DFT results

Within r2SCAN, La3Pt2Cu2Ge4 (lanthanum platinum copper germanide) (Immm) is found to have an electrons per atom (filled shells, Cu 3d) of 9.7, a band centre from the Fermi level (filled shells, Cu 3d) of -3.36 eV, an electrons per atom (filled shells, Ge 4s) of 1.4, a band centre from the Fermi level (filled shells, Ge 4s) of -8.90 eV, an electrons per atom (filled shells, Ge 4p) of 3.0 and a band centre from the Fermi level (filled shells, Ge 4p) of -2.95 eV.
Within r2SCAN+rVV10, LaY4Se6 (lanthanum yttrium selenide) (Cmcm) is found to have an electrons per atom (filled shells, La 5d) of 1.8, an electrons per atom (filled shells, La 4f) of 0.2, a band centre from the Fermi level (filled shells, La 4f) of -2.83 eV, an electrons per atom (filled shells, Y 4d) of 2.1, an electrons per atom (filled shells, Se 4p) of 4.6 and a band centre from the Fermi level (filled shells, Se 4p) of -4.55 eV.
Within r2SCAN, YZrB4 (yttrium zirconium boride) (P6/mmm) is found to have an electrons per atom (filled shells, Y 4d) of 2.1, a band centre from the Fermi level (filled shells, Y 4d) of -2.65 eV, an electrons per atom (filled shells, Zr 4d) of 2.9, a band centre from the Fermi level (filled shells, Zr 4d) of -3.04 eV, an electrons per atom (filled shells, B 2p) of 2.5 and a band centre from the Fermi level (filled shells, B 2p) of -3.56 eV.
Within r2SCAN+rVV10, Rb4Ce3USe8 (rubidium cerium uranium selenide) (R-3m) is found to have an electrons per atom (filled shells, Rb 4p) of 6.0, a band centre from the valence band top (filled shells, Rb 4p) of -12.14 eV, an electrons per atom (filled shells, Ce 5d) of 1.7, an electrons per atom (filled shells, Ce 4f) of 1.2, a band centre from the valence band top (filled shells, Ce 4f) of -0.68 eV and an electrons per atom (filled shells, U 6d) of 1.9.
Within r2SCAN, Nb3MnRh4 (Pmma) is found to have an electrons per atom (filled shells, Nb 4d) of 4.1, a band centre from the Fermi level (filled shells, Nb 4d) of -2.69 eV, an electrons per atom (filled shells, Mn 3d) of 5.5, a band centre from the Fermi level (filled shells, Mn 3d) of -3.07 eV, an electrons per atom (filled shells, Rh 4d) of 8.2 and a band centre from the Fermi level (filled shells, Rh 4d) of -3.04 eV.
Within r2SCAN, KAgPd2F8 (potassium silver palladium fluoride) (P2/m) is found to have an electrons per atom (filled shells, K 3p) of 6.0, a band centre from the valence band top (filled shells, K 3p) of -10.91 eV, an electrons per atom (filled shells, Ag 4d) of 9.8, a band centre from the valence band top (filled shells, Ag 4d) of -1.11 eV, an electrons per atom (filled shells, Pd 4d) of 8.0 and a band centre from the valence band top (filled shells, Pd 4d) of -2.83 eV.
Ba2FeN2 (barium iron nitride) (C2/m) was studied in r2SCAN, where its electrons per atom (filled shells, Ba 5p) equals 5.9, its band centre from the valence band top (filled shells, Ba 5p) equals -13.40 eV, its electrons per atom (filled shells, Fe 3d) equals 6.4, its band centre from the valence band top (filled shells, Fe 3d) equals -2.81 eV, its electrons per atom (filled shells, N 2p) equals 4.5 and its band centre from the valence band top (filled shells, N 2p) equals -2.76 eV.
Within r2SCAN, ordered Na2AuAs0.5P0.5 (Amm2) is found to have an electrons per atom (filled shells, Au 5d) of 9.7, a band centre from the valence band top (filled shells, Au 5d) of -4.28 eV, an electrons per atom (filled shells, As 4s) of 1.7, a band centre from the valence band top (filled shells, As 4s) of -10.28 eV, an electrons per atom (filled shells, As 4p) of 4.4 and a band centre from the valence band top (filled shells, As 4p) of -1.91 eV.